Simulation summary

Q: What does r2SCAN+rVV10 give for XeF$_{2}$ adsorption on GaN(0001) covered by OH on 0.75 and H$_{2}$O on 0.25 of the top Ga atoms (molecular adsorption, coverage 0.95 nm⁻²) (remark: not checked against measurements; the slab has an unscreened polarization field; the surface is metastable, as it has a lower form; at best metastable, as a reacted form is lower in r2SCAN+rVV10)?
A: The E$_{ads}$ (negative for stable adsorption) is -0.45 eV.

Task: estimate the B3LYP-D4/C-PCM result for the intermediate in the aqueous cleavage of the Ge-Si bond of Ge(SiH3)3-SiH3 (a cluster model of SiGe) by acid hydrolysis with H3O⁺ (3 further explicit waters, etchant at 1 mol/L, dissociative path; at this point: with the bond broken and nothing in its place).
Answer: Ge–Si(leaving group) distance 3.111 Å

Task: estimate the G0W0@ωB97X-D3(BJ)//ωB97X-D3(BJ) result for gaseous AsH(NEt2)2 (name: bis(diethylamino)arsine) (remark: not checked against measurements).
Answer: IE of occupied level 19, numbered from the top with degenerate levels merged 20.1 eV, IE of occupied level 20, numbered from the top with degenerate levels merged 20.8 eV, IE of occupied level 21, numbered from the top with degenerate levels merged 22.9 eV, IE of occupied level 22, numbered from the top with degenerate levels merged 23.3 eV, IE of occupied level 23, numbered from the top with degenerate levels merged 24.2 eV and IE of occupied level 24, numbered from the top with degenerate levels merged 27.5 eV

Task: estimate the ωB97M-V/SMD//B3LYP-D4 result for HF$_{2}$⁻ attack with Si–N bond breaking at the SiF$_{2}$-NH site of a SiF$_{2}$NH(SiH$_{2}$NH) ring cluster representing silicon nitride in aqueous medium (3 added explicit waters, c(etchant) = 1 mol/L, along the associative path) (remark: this method missed its lab check).
Answer: ΔG of the reactant complex vs. separated reactants (25 °C) 26.5 kJ/mol, Gibbs free energy at 25 °C of adduct intermediate Int1 referenced to the infinitely separated reactants -10.6 kJ/mol, Gibbs free energy of TS2 (2 H transfers) relative to the separated reactants at 25 °C -10.0 kJ/mol, free energy of intermediate 2 (an adduct) with respect to the isolated reactants at 25 °C -69.9 kJ/mol, relative Gibbs energy of intermediate 3 (adduct, 25 °C, separated reactants = 0) -71.3 kJ/mol and TS3 free energy vs. free reactants (Si-N bond rupture, 25 °C) -69.2 kJ/mol

Q: What does r2SCAN give for an O atom (bonded to 3 Ga; 3.28 Å from the defect) at interstitial H (charge -1; as a hydroxyl; nearest metals Ga at 2.3 Å, Ga at 2.5 Å, In at 2.6 Å, Ga at 2.6 Å and In at 2.9 Å) in indium gallium oxide (amorphous, 1 In per 1 Ga) (remark: not checked against measurements; a learned potential made the glass; metals trap two of the electrons, and in HSE06 such forms are almost never as stable as charge +1; includes a lasting rearrangement of the glass; without the cell's charged background, about 0.2 eV higher per unit of positive charge; with the core hole its sign may differ)?
A: The initial-state contribution to the O 1s binding energy shift from the average over O atoms in the defect-free film is -0.08 eV and the ΔE$_{B}$(O 1s, initial state) with respect to the same site in the defect-free cell is 0.10 eV.

Q: What does r2SCAN+rVV10 give for the removal of one surface atom as Au(g) on gold (111) surface, bare before adsorption, with 4.6 × 10¹⁴ Cl atoms/cm² adsorbed (A = 0.87 nm² per surface cell) (remark: not checked against measurements; an upper bound)?
A: The lowest-energy removal cost among the sites examined, any ligands taken off the surface is 3.96 eV.

Q: What does DD-r2SCAN give for F on O's site next to a vacancy of O in α-Al2O3 (R-3c) (net spin 1 μB at charge 0 and 0 μB at charge -1)?
A: The charge-state transition level (0/−1) referenced to the VBM is 8.34 eV and the charge-state transition level (0/−1) under the CBM is 1.81 eV.

Task: estimate the r2SCAN result for an H atom (no metal; nearest O at 2.59 and 3.43 Å; H at 0.747 Å) at an O vacancy with two H 3.0 Å away (charge +1; as H2; the missing O was bonded to 1 Ga and 2 Zn; the metals nearest to the vacant site are Ga at 1.8 Å, Zn at 2.6 Å, Zn at 2.8 Å, In at 3.1 Å and Ga at 3.7 Å) in amorphous InGaZnO4 of low density (4.75 g/cm³) (remark: a learned potential made the glass; the structure isn't a minimum in HSE06; this form is never the stable one in HSE06).
Answer: l = 0 component of the spin population in the atom's PAW augmentation sphere 0.001 electrons

Q: What does DD-PBE0 on r2SCAN geometries give for an interstitial Sn impurity in hydrogenated silicon carbonitride dielectric (amorphous SiCN:H, [H] = 21 at.%) (defect charge 0, energetically preferred site of each cell, arithmetic mean over cells) (remark: not checked against measurements; the glass is a bond-switching model; the guest binds to a flaw of the glass in some cells; the glass settled further in some cells)?
A: The solution energy referenced to the isolated Sn atom is -2.04 eV.

Task: estimate the PW6B95-D3(BJ)//ωB97X-D3(BJ) result for the gas-phase protolysis TaH3Cp2 + CH3C(O)OH → TaH2(CH3C(O)O)Cp2 + H2 (remark: the same calculation in ωB97M-V missed its lab check on activation energies; part of the path wasn't followed, so the barrier may be higher).
Answer: ΔH‡(298 K) relative to separated reactants on the singlet surface 79.4 kJ/mol

Q: What does r2SCAN+rVV10 give for wurtzite AlN(0001) sandwiched between short-circuited Ru(0001) electrodes (8 cation planes thick, hcp Ru strained to fit the film, abrupt single-domain model, with 1/3 N removed for each outermost cation at its top interface, polarized toward the top interface) (remark: not checked against measurements; sensitive to the k-mesh in the reference capacitor)?
A: The change in electron barrier height at the top interface relative to the stoichiometric interface is -2.75 eV.

Task: estimate the r2SCAN on rescaled RPBE geometries result for S trapped at a vacancy in Co (P63/mmc) (ferromagnetic, S next to 12 Co, including the vacancy's formation, S taken from S2 gas) (remark: not checked against measurements; this functional tends to overestimate metals' moments).
Answer: E$_{sol}$ (no ZPE) -0.11 eV and solution energy including RPBE zero-point energy -0.12 eV

Task: estimate the PBE0-D3(BJ)//ωB97X-D3(BJ) result for an intermediate of the gas-phase ligand exchange Ga(C2H5)3 + In(CH3)3 → Ga(C2H5)2(CH3) + In(C2H5)(CH3)2 (singlet, with both the old and the new bonds, off the path) (remark: not checked against measurements).
Answer: ΔH(298 K) relative to separated reactants -30.1 kJ/mol

Task: estimate the rev-vdW-DF2 result for the elementary step *SiHBr$_{2}$ → *SiBr$_{2}$ + *H on tetragonal-phase MoSi$_{2}$(110) with mixed Mo/Si termination (remark: not checked against measurements).
Answer: Δ$_{r}$E for separately adsorbed species -0.02 eV

Task: estimate the HSE06 result for a Sn-on-Hf substitution complexed with a Sr-on-Hf substitution in monoclinic hafnium(IV) oxide (P2$_{1}$/c) (charge -1, spin 1/2, about C1 symmetry, nucleus: Hf with 7 O at 1.98 to 2.33 Å, 2.19 Å from the atom with the most spin) (remark: this charge is never the stable one; the isotropic part lacks core polarization).
Answer: ¹⁷⁷Hf isotropic hyperfine parameter a$_{iso}$ -23.3 MHz and ¹⁷⁷Hf anisotropic hyperfine parameter b (A∥ = a + 2b) -0.82 MHz

Q: What does r2SCAN+rVV10 give for the reaction CH3* + H* → CH4(g) (recombinative desorption) at two top atoms that face each other across a trough (In-CH3 and P-H) on otherwise adsorbate-free InP(110) surface (lateral cell area of 1.47 nm²) (remark: this method missed its lab check on barriers)?
A: The activation barrier is 1.04 eV and the reverse activation barrier measured from the adsorbed final state is 1.73 eV.